Calculated properties

| formula | space group | system | method | net spin moment [μB/atom] |
|---|---|---|---|---|
| Co<sub>2</sub>Ge (dicobalt germanide) | #62 | -2% biaxial strain in the (010) plane | PBEsol | 0.27 |